formula, system, method, remark, result
Si-terminated TaSi2(10-12) slab with N substituted at one Si site 0.4 Å below the surface, structural relaxation displaces nitrogen from the site, rev-vdW-DF2, this method missed its lab check on pure metals, "substitutional impurity formation energy (μ_N set by gaseous NH3 minus 3/2 H2, μ_Si by bulk solid Si) 0.93 eV; energy of segregation from the corresponding site 4.2 Å deep to this site (negative if favorable) -1.98 eV"
substitutional nitrogen impurity on a host site 2.3 Å below the stepped (10-15) face of ruthenium, structural relaxation displaces nitrogen from the site, RPBE on rescaled rev-vdW-DF2 geometries, the same calculation in rev-vdW-DF2 missed its lab check on pure metals, "substitutional impurity formation energy (μ_N set by gaseous NH3 minus 3/2 H2, μ_Ru by bulk solid Ru) 2.30 eV; energy of segregation from the corresponding site 3.9 Å deep to this site (negative if favorable) -1.56 eV"